According to WC, the (101) surface of ThCr2Si2-type BaRh2As2 [I4/mmm] (7.7 Å film) has a density of states within about 0.2 eV of the Fermi level of 0.306 states/eV per atom.
At the hybrid DFT (HSE06) level, orthorhombic BaBF5 [Pmn21] shows a lattice constant a of 5.006 Å, a lattice constant b of 8.607 Å and a lattice constant c of 4.529 Å.
According to EV93, a (100)-oriented surface of orthorhombic Hg2ZnO3 (mercury zinc oxide) [Cmc21] (5.3 Å film) has an electron affinity of 3.1 eV.
According to hybrid DFT (HSE06), a (11-20)-oriented surface of rhombohedral CoPt2Cu intermetallic [R3m] (4.0 Å film) (remark: doubtful) has a density of states within about 0.2 eV of the Fermi level of 0.217 states/eV per atom and a spin polarisation near the Fermi level of 4.08 %.
According to r2SCAN+SOC, the Pb_Cu defect in orthorhombic CaCu2O3 (calcium copper oxide) [Pmmn] (1 in 16) has a density of states within about 0.4 eV of the Fermi level of 0.284 states/eV per atom.
At the DFT (r2SCAN) level, a (101)-oriented surface of tetragonal AuCuIn4 intermetallic [P4/mmm] (7.4 Å film) (remark: doubtful) shows a density of states within about 0.2 eV of the Fermi level of 0.460 states/eV per atom.
At the MACE-MPA-0 (machine-learned potential) level, the neutral v_Zn defect in hexagonal FeZn2Al6 intermetallic [P-62m] (27-atom cell, from the pure elements) shows a formation energy of 0.9 eV.
At the DFT-PBEsol level, Zr2Ni2Ag [P4/mbm] shows a bulk modulus of 150 GPa.
At the hybrid DFT (HSE06) level, the C_B defect in rhombohedral Pt3B2 (platinum boride) [R-3c] (1 in 16) shows a substitution energy of 3.4 eV.
According to HSEsol, NaNpCO5 [Pmn21] has a computed band gap of 3.8 eV.
According to DFT (r2SCAN), a (110) thin film of TiV2Mo intermetallic (about 9 Å thick) has a work function of 4.6 eV.
According to MS0, the neutral Al_In defect (site 2 of 2) in orthorhombic In3Ga3Al2P8 (indium gallium aluminum phosphide) [Pmm2] (64-atom cell, from the pure elements) (remark: doubtful: it includes the strain energy of another functional's geometry) has a formation energy of -1.3 eV.
According to DFT (LDA), a (100)-oriented surface of monoclinic Pt2Ag intermetallic [P21/m] (8.1 Å film) has a work function of 5.2 eV.
At the TASK level, orthorhombic Li5Cu intermetallic [Amm2] shows a density of states within about 0.4 eV of the Fermi level of 0.351 states/eV per atom.
At the DFT (r2SCAN) level, the neutral Co_Au defect (8-fold site) in trigonal CoPdAu2In intermetallic [P3m1] (30-atom cell, from the pure elements) shows a formation energy of 1.0 eV.
According to DFT-PBEsol, a (110)-oriented surface of orthorhombic Ni4InSb (nickel indium antimonide) [Cmcm] (10.9 Å film) has a density of states within about 0.2 eV of the Fermi level of 0.701 states/eV per atom.
According to HISS, a (110)-oriented surface of inverse Heusler AlCoFe2 (6.0 Å film) (remark: doubtful: the cells may be in different spin or electronic states, so their differences needn't come from the stated change) has a density of states within about 0.2 eV of the Fermi level of 0.253 states/eV per atom, a spin polarisation near the Fermi level of 9.06 % and a largest spin moment on one atom of 3.182 μB.
According to OFR2, the Zn_In defect in rhombohedral AgInSe2 (silver indium selenide) [R-3m] (1 in 7) has a density of states within about 0.4 eV of the Fermi level of 0.387 states/eV per atom.
At the DFT (r2SCAN) level, a (100)-oriented surface of tetragonal BaMgAg2In intermetallic [I-4m2] (4.5 Å film) (remark: doubtful) shows a density of states within about 0.2 eV of the Fermi level of 0.450 states/eV per atom.
At the DFT (r2SCAN) level, the Zn_Nb defect (site 3 of 3) in tetragonal BaNb7O9 (barium niobium oxide) [P4/mmm] (1 in 14) shows a substitution energy of 2.6 eV.
According to DFT-PBEsol, tetragonal Al5LiS4Se4 [P-42m] has an electron effective mass of 0.41 electron masses.
According to DD-RSH-CAM, the Fe_Mn defect in triclinic KMnCl3 (potassium manganese chloride) [P-1] (1 in 6) (remark: doubtful) has a computed widest gap near the Fermi level of 7.854 eV.
At the PBEsol+DMFT level, the (110) surface of ScTiO [P4/nmm] (8.9 Å film) shows a largest lasting moment of a d shell in the paramagnet of 0.339 μB, a largest instantaneous moment of a d shell of 1.673 μB and a mass enhancement of the quasiparticles of 1.191.
At the HISS level, a (100)-oriented surface of tetragonal BeAg2SnS4 (beryllium silver tin sulfide) [I-42m] (13.1 Å film) shows an electron affinity of 4.4 eV.